Calculated properties

| formula | space group | theory | remark | E − E(P42/mmc) [meV/atom] |
|---|---|---|---|---|
| Fe1 Ni1 | R-3m | LDA | doubtful: it includes the strain energy of another functional's geometry | 38.82 |
| Au1 Ti2 V1 | Ama2 | LDA | doubtful: it includes the strain energy of another functional's geometry | -12.82 |